First-principles data

When 1T-SSeSn is calculated with PBE+D3(BJ), the bulk elastic modulus is 35 GPa.

We ran HSEsol on GeO6Ti2 [C222] (+1.2% [100] uniaxial strain) and found that its calculated Eg^dir is 5.401 eV.

We ran r²SCAN on CdHgS3Zn [P3m1] and found that its elastic stiffness coefficient c33 is 113.1 GPa, its elastic stiffness coefficient c44 is 16.71 GPa, its isotropic Poisson ratio (VRH) is 0.363, its longitudinal sound velocity vl (polycrystalline) is 4.000 km s⁻¹, its transverse sound velocity vt of the polycrystalline aggregate is 1.857 km s⁻¹ and its Debye temperature ΘD from the average sound velocity is 217.1 K.

We ran GGA-PBEsol on Ag2MgSe4Si [I-4] and found that its electron effective mass m* is 0.13 m₀.

We ran GGA-PBEsol on AgAl6Cu [P-6m2] (at 2.5 gigapascals) and found that its calculated electronic band gap is 0.00 eV.

When HfN3TiZr [P3m1] (biaxially strained by +1% in the (0001) plane) is calculated with GGA-PBEsol, the DOS within ~0.2 eV of EF is 0.344 states/eV per atom, the E_strain is 3.058 meV atom⁻¹ and the average in-plane stress (tensile positive) is 4.644 GPa.

We ran r²SCAN on Ge2Sc2Te5 [Cm] and found that its reciprocal of the direction-averaged inverse hole effective mass is 0.260 m₀.

When CoMnNiPd [Pmm2] (biaxially strained by -1% in the (001) plane) is calculated with WC, the DOS within ~0.2 eV of EF is 0.793 states/eV per atom, the ⟨vF⟩ is 2.804 10⁵ m/s, the spin polarization P close to the Fermi level is -49.37 % and the maximum spin magnetic moment on a single atom is 3.343 μ_B.

We ran PET-OMAD-S (machine-learned potential) on C2NbSi [R3m] and found that its E_form is 0.11 eV/atom.

When O3ReSr [P63mc] is calculated with GGA-PBEsol, the E_form is -1.95 eV/atom.

When LiBr [P63/mmc] (-1% biaxial strain in the (10-10) plane) is calculated with GGA-PBE, the lowest optical phonon frequency at Γ (imaginary shown as negative) is 72.35 1/cm and the mean clamped-ion dielectric constant is 3.463. In experiments on unstrained LiBr (Fm-3m), the electronic permittivity is 3.2 (square of refractive index).

When Al5Sb4Bi [R3m] is calculated with PET-OMat-S+D3(BJ) (machine-learned potential), the E_form is 0.00 eV/atom.

When 2H-niobium disulfide (at 6 gigapascals) is calculated with rev-vdW-DF2, the mean atomic volume is 17.7 Å3/atom.

We ran SevenNet-l3i5 (machine-learned potential) on Mn2AuZn [P4/mmm] (remark: doubtful: it relaxed to a cell whose proportions differ from the given one's by over 8%) and found that its mean atomic volume is 15.7 Å3/atom.

We ran GGA-PBE on ordered Mg0.25Zn0.75O [Cm] (+0.5% [001] uniaxial strain) and found that its electron effective mass m* is 0.21 m₀.

When ordered Hf0.5Zr0.5O2 [Pc] (+1% [010] uniaxial strain) is calculated with GGA-PBE, the first-shell Zr bond distance (max.) is 2.296 Å.

When ordered Hg0.5Zn0.5S0.5Te0.5 [R3m] is calculated with Stillinger-Weber (force field), the G_VRH is 23.38 GPa, the Young's modulus (Voigt–Reuss–Hill average) is 63.05 GPa, the elastic stiffness coefficient c11 is 106.3 GPa, the elastic stiffness coefficient c12 is 56.68 GPa, the elastic stiffness coefficient c13 is 48.86 GPa and the elastic stiffness coefficient c33 is 102.2 GPa.

We ran rVV10 on Ge2In3 [R-3m] and found that its crystal density is 6.458 g/cc, its average nearest-neighbor distance is 3.191 Å, its a-axis length is 3.313 Å, its unit cell dimension c is 39.74 Å and its ⟨d⟩ from the In site to its 12 NNs is 3.314 Å.

We ran optB86b-vdW on IrPt3Si4 [Pm] and found that its DOS within ~0.2 eV of EF is 0.241 states/eV per atom.

When B2NP [P3m1] is calculated with PET-OMat-S (machine-learned potential), the G_VRH is 179.3 GPa, the Young's modulus (Voigt–Reuss–Hill average) is 418.4 GPa, the elastic stiffness coefficient c11 is 424.3 GPa, the elastic stiffness coefficient c12 is 75.96 GPa, the elastic stiffness coefficient c13 is 75.18 GPa and the elastic stiffness coefficient c33 is 602.9 GPa.

When a sheet of germanium phosphide (-1% equibiaxial in-plane strain) is calculated with r²SCAN, the electron effective mass m* is 0.27 m₀.

We ran PW91 on wolframite nickel tungstate and found that its net spin moment is 0.33 μB/atom.

We ran GFN1-xTB (tight binding) on ordered Zr0.25Ti0.75O2 [P2] (-1.6% [001] uniaxial strain) and found that its calculated electronic band gap is 1.92 eV.

We ran PBE+D3(BJ) on BiNbSe4 [P2/m] (biaxially strained by +3% in the (100) plane) and found that its a-axis length is 5.639 Å, its lattice parameter b is 3.834 Å, its unit cell dimension c is 7.161 Å, its crystal density is 6.632 g/cc, its average nearest-neighbor distance is 2.658 Å and its smallest first-neighbour distance of niobium is 2.582 Å.

We ran GGA-PBE on germanium [P63/mmc] (remark: doubtful) and found that its ⟨vF⟩ is 12.61 10⁵ m/s.

When BaHfO6SnZr [I-4] is calculated with MACE-MPA-0 (machine-learned potential) (remark: without LO-TO splitting), the top zone-centre optical mode is 747 1/cm.

We ran GGA-PBE on ordered PdGe0.5Si0.5 [Pm] and found that its E_form is -0.44 eV/atom.

We ran r²SCAN on SeTe2Zn3 [P3m1] (biaxially strained by -2% in the (0001) plane) and found that its reciprocal of the direction-averaged inverse hole effective mass is 0.301 m₀, its E_strain is 8.053 meV atom⁻¹ and its average in-plane stress (tensile positive) is -2.458 GPa.

When AgInMn2O6 [C2/c] is calculated with PBE+U, the mean atomic volume is 12.6 Å3/atom.

We ran r²SCAN on Ti4Co5Ni [P4/mmm] (remark: doubtful) and found that its mean atomic volume is 12.9 Å3/atom.

We ran optB88-vdW on α-tin monoxide [P4/nmm] and found that its calculated Eg^dir is 1.993 eV. In the lab, SnO (P4/nmm) shows a smallest direct gap of 2.27 eV.

We ran GGA-PBEsol on zinc-blende niobium nitride (remark: doubtful: it includes the strain energy of another functional's geometry) and found that its relative energy (rocksalt phase = 0) is 328.7 meV atom⁻¹.